Computed values

Calculations on aluminum substituting for gallium next to lithium substituting for gallium (Al_Ga–Li_Ga) in hexagonal GaN (net spin 3 μB at charge +1 and 2 μB at charge 0) with DD-r²SCAN + one-dimensional multiphonon theory with HSE06 coupling (remark: the same atoms are lower as another defect; the spin is unsure; the carrier changes its orbital on the way; from an extrapolated curve; such values missed their lab check badly, and real capture can be far faster) yield a hole-capture cross section of the 0 charge state at room temperature, direct multiphonon process of 6.8e-15 cm². Calculations on an ordered monolayer of the thiol C11H25NS (R-SH → RS* + ½ H2, R = 11-aminoundecyl) on clean RuAl(110) (3.19 molecules per nm², 2 per cell) with optB88-vdW on rev-vdW-DF2 geometries (remark: not checked against measurements; r2SCAN+rVV10's magnetism here may be an artefact) yield a ΔE_rxn per molecule (vs uncoated surface + gas, negative if favourable) of -3.35 eV. Calculations on carbon substituting for boron next to carbon substituting for nitrogen (C_B–C_N) in h-BN (at the measured lattice, charge +1, spin 1/2, about C2v symmetry, nucleus: B with 2 N at 1.43 Å and 1 C at 1.54 Å, 1.54 Å from the atom with the most spin, mean of 2 alike) with HSE06 (remark: in a test radical the isotropic part was over 25% off the all-electron value) yield a smallest-magnitude principal value of the ¹¹B hyperfine tensor of -16.3 MHz, a boron-11 HFC principal value (second largest in magnitude) of -18.7 MHz, a boron-11 HFC principal value (largest in magnitude) of -21.1 MHz and a core-polarization contribution to the ¹¹B isotropic hyperfine coupling constant of 0.82 MHz. Calculations on the wet-etch scission of the Si-N bond in the silicon-rich nitride cluster Si(SiH3)2(NH2)-NHSiH3 by HF (3 further explicit waters, etchant at 1 mol/L, associative path) with ωB97M-V/C-PCM//B3LYP-D4 (remark: this method missed its lab check; probably overstates the barrier, as another protonated group would leave first; a lower path may exist; ωB97M-V's Si-N barriers are far below those from measured etch rates) yield an effective activation Gibbs energy at 25 °C (maximum rise above the lowest preceding minimum, reactants included) of 68.9 kJ mol⁻¹ and a log10 of the per-bond transition state theory rate in s⁻¹ at 25 °C in 1 M etchant of 0.7. Calculations on a C atom (bonded to H and 2 C, and to Cu of the surface; one of 3 alike) of intact adsorbed (1,3-cyclohexadiene)(methylcyclopentadienyl)iridium on clean Cu(111) (coverage 0.67 per nm²) with r²SCAN on r²SCAN+rVV10 geometries (remark: partly dissociated, with a bond stretched by over 18%) yield a ground-state Bader charge of C of -0.12 e, an atoms-in-molecules (AIM) charge on C with the core vacancy present and its charge counted of -1.23 e, an increase in the adsorbate's Bader electron population with the core hole (an overestimate of the charge transfer) of 0.79 and a difference between the highest and lowest initial-state C 1s shifts of like atoms of 0.36 eV. With HSE06, we obtain for a platinum interstitial defect (Pt_i) in sapphire (Al2O3) (charge +1, spin 1/2, about C1 symmetry, nucleus: Pt with 5 O at 2.02 to 2.31 Å and 1 Al at 2.19 Å, part of the defect and with the most spin) (remark: transition-metal guests' couplings missed their lab check; much of the isotropic part may be the PAW potential's error; the orbital term is left out, and may be large) an isotropic hyperfine interaction a_iso with platinum-195 of -2285 MHz. Calculations on an O atom (neighbours Zn at 1.95 Å (which has 4 O), Zn at 1.98 Å (3 O), In at 2.08 Å (5 O), Zn at 2.23 Å (5 O); 2.74 Å from the defect) at an O vacancy with one H 4.2 Å away (charge -1; as H on metal; the missing O was bonded to 2 In, 1 Ga and 1 Zn; the metals nearest to the vacant site are In at 1.6 Å, In at 2.0 Å, Zn at 2.2 Å, Ga at 3.3 Å and Ga at 3.4 Å) in amorphous InGaZnO4 with LAK ΔSCF on r²SCAN geometries (remark: not checked against measurements; a learned potential made the glass; metals trap two of the electrons, and in HSE06 such forms are almost never as stable as charge +1; without the cell's charged background, about 0.2 eV higher per unit of positive charge) yield an O 1s XPS binding energy shift vs. the mean over O atoms in the defect-free film of -0.35 eV. With rev-vdW-DF2, we obtain for solid Ti(iPr-amd)2Cl2 (molecular crystal, space group P21/c, 8 formula units per primitive cell, hypothetical packing copied from the Zr analogue) (remark: the crystal wasn't fully relaxed) a mean Ti–Cl bond distance of 2.322 Å, a mean Ti–N bond distance of 2.086 Å, a shortest intermolecular Cl···H distance of 2.55 Å, a closest approach of hydrogen atoms in different molecules of 1.96 Å and a shortest intermolecular C···H distance of 2.67 Å. With LAK on r²SCAN geometries, we obtain for an O atom (bonded to 2 Ga and 1 Zn; 2.53 Å from the defect) at interstitial H (charge -1; as a hydroxyl; nearest metals Ga at 2.4 Å, Zn at 2.4 Å, Zn at 2.5 Å, Ga at 3.0 Å and Ga at 3.4 Å) in amorphous gallium-zinc oxide (2:1 Ga:Zn) (remark: such values missed their lab check; a learned potential made the glass; metals trap two of the electrons; includes a lasting rearrangement of the glass) a ¹⁷O quadrupolar coupling constant C_Q of 2.96 MHz. With PBEsol, we obtain for C diffusion along the coincidence interface of Ir(111) with N-terminated wurtzite AlN(000-1) (matched at 4:3 surface cells, rotated by 30°, AlN strained by 1% and 1%) (remark: the same calculation in r2SCAN missed its lab check; an idealized interface) a ΔE_seg (reference: most stable solute site in bulk Ir, negative = segregation favored) of -1.57 eV. With r²SCAN+rVV10, we obtain for the etch step (*O)HfF3 + H2O(g) → *OH + HfF3(OH)(g) (H2O breaking the last Hf-O back bond; once the site has reacted with 2 HF; Hf in place of the reacting Si atom; the site also has a dative bond to *OH) on hydroxylated (101) face of α-cristobalite (SiO2) bearing 4.9 Q³ silanols per nm² (1.63 nm² cell) (remark: the reference surface relaxed to a lower form) a highest occupied level of the slab relative to the vacuum level before reaction of -8.51 eV, a vacuum-aligned LUMO level of the starting slab of -1.92 eV, a highest occupied energy level of the slab relative to vacuum after the reaction step and removal of any gaseous product of -8.13 eV and a bottom of the slab's unoccupied states relative to vacuum at the end of the step, with any evolved gas removed of -1.61 eV. With LC-ωPBE-D3(BJ)/SMD//B3LYP-D4, we obtain for the aqueous cleavage of the Si-O bond of Si(CH3)2-O in the ring Si(CH3)2O(SiH2O)3 (a cluster model of a low-k organosilicate) by water (3 further explicit waters, in pure water, direct path with no adduct) (remark: this method missed its lab check; the change with temperature is unreliable) a decadic logarithm of the Eyring–Polanyi rate per bond in s⁻¹ at 80 °C in neat water of -7.8 and a decadic logarithm of the Eyring–Polanyi rate per bond in s⁻¹ at 160 °C in neat water of -5.8. Calculations on a free-standing 0.23 nm thick (0001) film of Ti (space group P63/mmc) (1 atomic layer) with r²SCAN (remark: not checked against measurements; magnetic here, unlike the bulk, perhaps spuriously) yield an E − E_bulk per atom at 0 K of 2.029 eV atom⁻¹ and an excess energy normalized by the nominal surface area at 0 K of 2.18 J/m^2. Calculations on interstitial F in amorphous In-Ga-Zn oxide (In:Ga:Zn = 3:1:1) (at a site where it rests at charge -1 as a fluoride ion, with F bonded to In at 2.11 Å, In at 2.24 Å, Fermi level at the conduction band minimum, against ½F2) with r²SCAN (remark: a learned potential made the glass; not checked against measurements; one site in one model) yield a defect formation energy, q = -1 of -2.91 eV. Calculations on wurtzite GaN with Sr on 25% of the cation sites and Si on 25% of the cation sites (stress-free, one quasi-random Ga24Sr12Si12N48 cell) with r²SCAN+rVV10 (remark: not checked against measurements) yield an a-axis length of 3.341 Å and a c-axis length of 5.264 Å. Calculations on a Si atom (bonded to 3 O at 1.61 to 1.66 Å and 1 Si at 2.48 Å; 1.3 Å from the defect's centre; 4.0 Å into the amorphous SiO2 from the interface at the C face (000-1) of 4H-SiC) at an O vacancy (charge 0; 4.3 Å into the amorphous SiO2 from the interface at the C face (000-1) of 4H-SiC) in a stack of nitrided SiO2 on the (0001) and (000-1) faces of 4H-SiC with HSE06 ΔSCF (remark: atoms' shifts narrowly missed their lab check; one small model of the interface; the frozen core made Si's shifts 12% too large in test molecules; includes this model's interface dipole) yield a Si 2p core-level shift relative to the mean binding energy inside defect-free 4H-SiC of 1.97 eV. With transition-state theory on RPBE//r²SCAN+rVV10, we obtain for the reaction C2H5* + H* → C2H6(g) (recombinative desorption) at two bonded surface atoms (In-C2H5 and N-H) on otherwise adsorbate-free InN(11-20) surface (1.40 nm² cell) (remark: r2SCAN+rVV10 missed its lab check on barriers) a log₁₀ of the first-order rate constant for barrier crossing at 400 °C, in s⁻¹ of 0.2, a log₁₀ of the first-order rate constant for barrier crossing at 550 °C, in s⁻¹ of 2.5 and a log₁₀ of the first-order rate constant for barrier crossing at 700 °C, in s⁻¹ of 4.1. With r²SCAN+rVV10, we obtain for an Al atom (bonded to N, and to 3 Rh of the surface) of intact adsorbed AlH3(NMe3) on bare Rh(111) (coverage 1.01 per nm²) (remark: partly dissociated, with a bond stretched by over 18%) an aluminum–nitrogen bond length of 1.98 Å, an Al–Rh bond length to the surface of 2.35 Å and a height h above the top non-H atom of the adsorbate-free slab of 1.8 Å. Calculations on gaseous CrO2I2 (name: diiododioxochromium) with G0W0@ωB97X-D3(BJ)//ωB97X-D3(BJ) (remark: not checked against measurements) yield an E_B of occupied level 7 (numbered from the HOMO, degenerate levels grouped) of 12.4 eV, an E_B of occupied level 8 (numbered from the HOMO, degenerate levels grouped) of 14.0 eV, an E_B of occupied level 9 (numbered from the HOMO, degenerate levels grouped) of 14.6 eV, an E_B of occupied level 10 (numbered from the HOMO, degenerate levels grouped) of 15.2 eV, an E_B of occupied level 11 (numbered from the HOMO, degenerate levels grouped) of 15.4 eV and an E_B of occupied level 12 (numbered from the HOMO, degenerate levels grouped) of 21.6 eV. Calculations on the gas-phase ligand-exchange reaction SiCl2(CH3)2 + Al(CH3)3 → SiCl(CH3)3 + Al(CH3)2Cl with r²SCAN-D4//ωB97X-D3(BJ) (remark: not checked against measurements) yield a 298 K activation enthalpy for the singlet channel measured from the separated-reactant asymptote of 79.4 kJ mol⁻¹. Calculations on an O atom (bonded to 1 In, 2 Ga and 1 Zn at 1.88 to 2.21 Å) in amorphous phase of In-Ga-Zn-O with 1:2:1 cation stoichiometry (defect-free, quenched sample 6) with r²SCAN (remark: such values missed their lab check; a learned potential made the glass; the sign means little, as η is near 1) yield a ¹⁷O quadrupolar coupling constant C_Q of -2.41 MHz and an EFG tensor asymmetry of 0.96. Calculations on N on O's site with added H (charge +5; spin moment 1 μB; 6.7 Å into the amorphous InGaZn4O7 from the interface; nearest its centre are H at 1.0 Å, N at 1.0 Å and O at 1.6 Å) in a stack of amorphous Al2O3 on an amorphous InGaZn4O7 substrate with PBEsol on HSE06 geometries (remark: atoms' shifts narrowly missed their lab check; one small model of the interface; includes a wider rearrangement of the stack; an unsure alignment; atoms move off their sites) yield an initial-state O 1s XPS shift produced by the defect at a single atomic site 3.7 Å from its center of 0.66 eV, an initial-state In 3d XPS shift produced by the defect at a single atomic site 3.7 Å from its center of 0.49 eV, an initial-state O 1s XPS shift produced by the defect at a single atomic site 3.9 Å from its center of 0.70 eV, an initial-state O 1s XPS shift produced by the defect at a single atomic site 4.0 Å from its center of 0.73 eV and an initial-state O 1s XPS shift produced by the defect at a single atomic site 4.2 Å from its center of 0.76 eV. Calculations on the surface reaction H2(ad) → 2 H(ad) on Ru(0001) with coadsorbed CH3 (6.9 nm⁻²) (1.02 nm² cell) with rev-vdW-DF2 yield a hydrogen–hydrogen distance in the transition structure (bond being broken) of 1.08 Å, a modulus of the imaginary harmonic frequency of the transition structure on a rigid slab of 568 cm-1 and a Bader charge on the adsorbate in the transition state (net) of -0.15 e. Calculations on dissolved Pd in MoSi2 (space group I4/mmm) (rich limits set by the pure elements or spontaneous vacancies, ignoring other compounds) with r²SCAN (remark: not checked against measurements; may not be converged with the cell's size; this route is in doubt) yield an equilibrium interstitial diffusion activation energy Q in the Mo-rich limit, measured from its lowest-energy site of 5.53 eV and an equilibrium interstitial diffusion activation energy Q in the Si-rich limit, measured from its lowest-energy site of 6.17 eV. With PBEsol on r²SCAN geometries, we obtain for substitutional rhenium on an tantalum site in a-Ir45Ta55 (mean over sites) (remark: not checked against measurements; a learned potential made the glass; only 2 sites gave a value) an E_sub (vs. bulk Re and bulk Ta) of -0.01 eV. With r²SCAN, we obtain for a Zn atom (bonded to 5 O; to 4 O without the defect; 3.78 Å from the defect) at an O vacancy holding two H (charge 0; as two H on metals; the missing O was bonded to 2 In and 2 Zn; nearest metals In at 2.1 Å, Zn at 2.3 Å, In at 2.4 Å, Zn at 2.6 Å and Zn at 3.7 Å) in amorphous phase of In-Ga-Zn-O with 5:1:3 cation stoichiometry (remark: such values missed their lab check; a learned potential made the glass) a C_Q(⁶⁷Zn) of -16.9 MHz and an EFG tensor asymmetry of 0.85. Calculations on the band of the antisymmetric Si-Cl stretch of Cl bonded to Si (one mode per cell) at the reacting site after the step SiCl2(g) → SiCl2* (at neighbouring atoms of two dimers in one row (bare Ge and bare Ge)) on clean 2×1-reconstructed Si(001) surface (2.4 nm² cell) with r²SCAN+rVV10 (remark: the product may have lower forms) yield a harmonic wavenumber of 552 cm-1. Calculations on the reaction Ni(tmeda)Cl2* → Ni(CH3N(CH2)CH2CH2N(CH3)CH3)Cl2* + H* on Ni/Si-terminated NiSi(111) precovered with 3.9 I per nm² (1.54 nm² cell, tmeda: tetramethylethylenediamine) with RPBE//rev-vdW-DF2 (remark: the barrier may be too high, as the path starts above the reactants' lowest state; the barrier may be too low, as DFT didn't follow the whole path; may be bound too weakly, as this method favours another spin; it binds differently on the clean surface) yield a change in apparent activation energy relative to the clean surface, both measured from the gas phase of 1.05 eV. With rev-vdW-DF2, we obtain for an ordered monolayer of the thiol C10H5F17S (R-SH → RS* + ½ H2, R = 1H,1H,2H,2H-perfluorodecyl) on clean ZrN(100) (2.73 molecules per nm², 2 per cell) (remark: this kind of calculation missed its lab check; such tilts were far too large) an average tilt of the tails away from the perpendicular to the surface of 45 degrees. Calculations on As on Ga's site at the Ga core of the Lomer edge dislocation in GaP (space group F-43m) (Burgers vector 1/2⟨110⟩, line along ⟨110⟩, glide plane (001), core structure: 5/7 ring, one defect per 15.4 Å of line) with r²SCAN (remark: the crystal between the cell's cores is strongly sheared) yield a d_min(As–X) in bulk, X = any neighboring atom, charge state +1 of 2.44 Å, a Löwdin charge of As in the bulk, charge state +1 of 0.32 e and a Hirshfeld magnetic moment of As in the bulk in charge state +1 of 0.10 μ_B. With r²SCAN, we obtain for a single Si vacancy in the near-interface region of Al2O3 on (001)-oriented Si (4.6 Å into the Si from interface 1, the upper (001) face of Si against Al2O3, at a site bonded to 4 Si) (remark: one site in one model; one charge is only metastable; a nearby site is lower; a lower state of another sort isn't counted; not converged with the cell's size; the same calculation in HSE06 missed its lab check) a thermodynamic transition level ε(+2/+1) relative to the Si valence band maximum of -0.34 eV. With r²SCAN on a learned potential's geometries, we obtain for one chlorine atom introduced into the amorphous Ta75Si25 structure (mean over cells) (remark: a learned potential made the glass) a mean jump length along the easiest percolating path of 1.7 Å.